{"formula": "WGa4", "sg": "Im-3m, cubic", "xc": "r2SCAN", "sunlight absorbed by an opaque piece [%]": 58, "daylight through a 10 nm film [%]": 27, "mean interband ε2 from 800 to 2500 nm": 11}
{"formula": "Zr6CuGa2", "sg": "P-62m", "xc": "r2SCAN", "volume [Å³ per atom]": 20.2}
{"formula": "La2Ni4SnGe3", "sg": "P-4m2, tetragonal", "case": "recoil-free γ-ray resonance absorption by tin-119", "xc": "r2SCAN", "isomer shift against CaSnO3 or SnO2 (Sn) [mm/s]": 1.73, "quadrupole splitting (Sn) [mm/s]": 1.45, "field gradient Vzz (Sn) [×10²¹ V/m²]": -17.5, "field gradient's asymmetry (Sn)": 0.00}
{"formula": "Ba2Rh", "sg": "P-3m1, trigonal", "xc": "r²SCAN+rVV10", "mean Bader charge (Ba) [e]": 0.84, "mean Bader charge (Rh) [e]": -1.68}